Calculated properties

compound  experimental value  functional  formation energy per atom [eV/atom]
NaTl-type lithium aluminide  formation enthalpy = -48.1 kJ/mol (298 K)  PBE+D4  -0.15